DFT results

r2SCAN molecular dynamics gives the recoil ejection of Al from the surface of hydroxylated α-Al2O3(0001), with 15.3 bridging OH per nm² (kick along the outward normal to the Al atom, which has 6 Al-O bonds to the surface and lies 1.76 Å below the highest atom, 1.37 nm² cell at 0 K, one trajectory after a recoil of 8.111 eV, the departing fragment being the kicked atoms with any ligands that hung on them, less any that have broken away) (remark: may be off, as the trajectory didn't conserve energy well) a restoring (binding) force on the ejecting fragment at 144.17 fs of 0.33 eV/Å, a restoring (binding) force on the ejecting fragment at 160.67 fs of 2.98 eV/Å, a restoring (binding) force on the ejecting fragment at 230.69 fs of -2.14 eV/Å and a restoring (binding) force on the ejecting fragment at 259.24 fs of -0.50 eV/Å.
r2SCAN with HSE06 band edges predicts that Mg-site La (LaMg) in MgZn3Se4 in P-43m (chemically ordered alloy, growth conditions giving the lowest formation energy, Δμ(La) = -3.31 eV, Δμ(Mg) = -1.26 eV with respect to elemental La and Mg) (remark: not checked against measurements) has a ΔE_f(q = +1) with the Fermi energy at the VBM of 0.07 eV, a ΔE_f(q = -1) with the Fermi energy at the VBM of 5.89 eV and a defect formation energy E^f for a mid-gap Fermi level of 1.39 eV.